Crystal; Space group; Method; Remark; ΔH_mix relative to MgPtSb (F-43m) and MgAgSb (F-43m) [meV/atom]
AgMg2PtSb2; P-4m2; hybrid DFT (HSE06); doubtful: it includes the strain energy of another functional's geometry; -6.247
Ag3Mg4PtSb4; P-43m; DFT (PBEsol); doubtful; -7.229